rhombohedral Mo2TcC (R-3m, #166), spin-orbit: if heavy by isotropic Eliashberg theory in r²SCAN -> isotropic Eliashberg T_c (r2SCAN, SOC-corrected where applicable) 15.8 K
rhombohedral YZr3Rh3PtSb4 (R3m, #160) by an independent-particle absorption spectrum (r²SCAN, shifted to HSE06's gap) -> computed optical absorption edge minus bandgap 0.52 eV, refractive-index anisotropy at 589 nm 0.104, index of refraction n for 589 nm light 4.93
orthorhombic BAsO3 (Pna21, #33) by r2SCAN -> cell volume per atom 15.9 A^3/atom
monoclinic MnSiP5 (Cm, #8) by HSE06 -> computed minimum vertical gap between the valence and conduction bands 1.94 eV
monoclinic FeTi6TaO16 (C2/m, #12) by r²SCAN+U (remark: without LO-TO splitting) -> highest-frequency Γ mode without LO–TO splitting 845 cm-1
GaO (Pbca) by DD-r²SCANH with spin-orbit coupling -> E_g^dir − E_g (DD-r2SCANH) 0.00 eV
tetragonal Zn3CoS4 (I-42m, #121), temperature: 300, mass of: Co, mass: 112.4 by Boltzmann equation in r²SCAN, with Co's mass set to 112.4 (remark: without scattering by spins) -> phonon thermal conductivity along the b axis at T = 300 K from r²SCAN Boltzmann transport calculations with the mass of one atomic species modified 40.47 W m-1 K-1, phonon thermal conductivity in the c direction at 300 K from the BTE with r2SCAN force constants and one element assigned a different mass 39.69 W m-1 K-1
Tl2AgBrCl2 (Pnma) by r2SCAN -> magnetization M 0.00 Bohr magnetons per atom
beta-germanium diselenide by the Bethe-Salpeter equation (on r²SCAN's bands) -> S_1 exciton binding energy (BSE) 0.230 eV, exciton singlet–triplet splitting 126.9 meV, E(first non-dark singlet) − E(S_1) 28 meV
rhombohedral SrAl2Ge2As2 (R-3m, #166) by r²SCAN+rVV10 -> incompressibility 66 GPa
chalcopyrite zinc silicon nitride by r2SCAN -> cell volume per atom 10.2 A^3/atom
orthorhombic TlNbSe3 (Cmc21, #36) by Boltzmann equation in r²SCAN+rVV10 -> wave-like tunneling fraction of the lattice thermal conductivity at 300 K from the Boltzmann transport equation with r2SCAN 14.00 %, anisotropy factor κ_lat(max)/κ_lat(min) at T = 300 K from the BTE with the r2SCAN meta-GGA 6.28, smallest eigenvalue of the κ_L tensor at 300 K (r2SCAN-BTE) 0.39 W m-1 K-1, mean relative phonon linewidth at 300 K (BTE, r2SCAN) 5.70 %, directionally averaged lattice thermal conductivity κ_L at 300 K from the r2SCAN phonon BTE 1.16 W m-1 K-1
Al4C2SeS (I-4) by HSE06 -> computed E_gap 2.28 eV
orthorhombic Pd6Ag5Zn (Immm, #71) by r2SCAN -> mass per unit volume 10.89 g/cm³, E_compound − E_competing phases 24 meV per atom, cohesive energy E_c 3.51 eV per atom, Fermi-level density of states 0.21 per eV per atom
orthorhombic Tm2HfN3 (Immm, #71) by r2SCAN -> cell volume per atom 12.8 A^3/atom
orthorhombic Zn2GeS2 (Imm2, #44) by r2SCAN -> computed E_gap 0.51 eV
tetragonal CaSm2Se4 (I-42d, #122) by HSEsol -> mass per unit volume 6.54 g/cm³, E_compound − E_competing phases 13 meV per atom
tetragonal Fe5AlSi4 (P4/mmm, #123) by r2SCAN -> electrical resistivity of a square nanowire 8 nm wide at 300 K (r2SCAN, with any SOC correction) 15.5 μΩ-cm, Drude momentum relaxation time of electrons at 300 K in r2SCAN, with any spin-orbit coupling correction included 65.5 fs, Ziman resistivity ρ_e-ph at T = 77 K (r²SCAN plus SOC correction, if any) 0.33 μΩ-cm, unscreened free-carrier plasma energy (r2SCAN meta-GGA, any SOC correction included) 4.11 eV, (1/ρ)(dρ/dT) of the phonon-limited resistivity at 300 K in r2SCAN with any SOC correction 0.445 % per K, ρ_max/ρ_min over directions (r2SCAN, SOC-corrected where applicable) 1.74
hexagonal Ti2VMoC4 (P63/mmc, #194), (10-11) slab by r2SCAN -> γ_surf 2.76 J/m^2
tetragonal CuTeBr (P4122, #91) by HSE06 with spin-orbit coupling -> computed E_gap 1.47 eV [lab value: CuTeBr (I41/amd): optical gap = 1.4 eV (single crystal, 298 K, spectral reflectance)]
tetragonal MgPd5S (P4/mmm, #123) by r2SCAN -> width of the photon-energy interval showing hyperbolic behaviour 0.00 eV, CIELAB chroma C*_ab 7, CIE L* 82, a* (redness/greenness) 3, CIE b* 6, lowest plasma energy ħω_p over all polarisations 3.02 eV
tetragonal Ba4LaO5 (I4, #79), (101) slab by r2SCAN -> γ_surf 0.50 J/m^2
BeInAsTe (R3m) by r²SCAN+rVV10 -> cell volume per atom 25.5 A^3/atom
rhombohedral KBa7Fe2Ti3Nb3O24 (R3m, #160) by PBEsol+U -> ε_inf 6.27, min. optical phonon freq. (Γ point) 91 cm-1, maximum zone-center phonon frequency with LO-TO splitting 791 cm-1, mean wavenumber of the polar vibrational modes 114 cm-1